Calculations on OsV2O6 in P-42_1m with DFT (r2SCAN) yield a net magnetic moment of 0.22 μB/atom.

With r²SCAN+U, we obtain for VMoO3 in R3c a net magnetic moment of 0.00 μB/atom.

With r²SCAN+U, we obtain for MnInF3 in P2_13 a net magnetic moment of 0.00 μB/atom.

Calculations on Sc3HfH8 in Cmmm with DFT (r2SCAN) yield a net magnetic moment of 0.00 μB/atom.

Calculations on SnSb2Se3S in Pmc2_1 with r²SCAN+rVV10 yield a net magnetic moment of 0.00 μB/atom.

With r²SCAN+rVV10, we obtain for Al5BiP4 in P2_1 a net magnetic moment of 0.00 μB/atom.

With r²SCAN+rVV10, we obtain for Ni4Co3V9C36Cl32 in P1 (remark: the magnetic order is undecided) a net magnetic moment of 0.17 μB/atom.

With DFT (r2SCAN), we obtain for Ga2ZrO3 in P4/nmm a net magnetic moment of 0.00 μB/atom.

With DFT (r2SCAN), we obtain for Mn2NiCuSb2 in F-43m a net magnetic moment of 1.50 μB/atom.

With DFT (r2SCAN), we obtain for Ta19Ir18Cu3 in P4/nmm a net magnetic moment of 0.00 μB/atom.

Calculations on Cu2MnHfS4 in C2/c with r²SCAN+rVV10 yield a net magnetic moment of 0.00 μB/atom.

With r²SCANh, we obtain for n = 2 Ruddlesden–Popper Sr3Ti2O7 a net magnetic moment of 0.00 μB/atom.

Calculations on MgPdTe in F-43m with r²SCAN+rVV10 yield a net magnetic moment of 0.00 μB/atom.

With r²SCAN+rVV10, we obtain for CuAuSe in I4_1/a a net magnetic moment of 0.00 μB/atom.

With DFT (r2SCAN), we obtain for NbV5Au2 in P-4m2 a net magnetic moment of 0.00 μB/atom.

With DFT (r2SCAN), we obtain for SrLaMo in Pbcm a net magnetic moment of 0.10 μB/atom.

With r²SCAN+rVV10, we obtain for ZnMnCrTe3 in Pm (remark: the magnetic order is undecided) a net magnetic moment of 1.49 μB/atom.

With hybrid DFT (HSE06), we obtain for Ba2(VO)3(PF6)F12 in R32 a net magnetic moment of 0.00 μB/atom.

With DFT (r2SCAN), we obtain for Ca2RhSi in Cmcm a net magnetic moment of 0.00 μB/atom.

Calculations on arsenic selenide in C2/m with r²SCAN+D4 yield a net magnetic moment of 0.00 μB/atom.

Calculations on AgTiVO5 in Cc with r²SCAN+rVV10 yield a net magnetic moment of 0.00 μB/atom.

With HSEsol, we obtain for Fr2NaBiBr6 in Fm-3m a net magnetic moment of 0.00 μB/atom.

With r²SCAN+rVV10, we obtain for BiAl3Te6 in P-31m a net magnetic moment of 0.00 μB/atom.

Calculations on CuNiCoFeO4 in P2_1/m with r²SCAN+U yield a net magnetic moment of 0.00 μB/atom.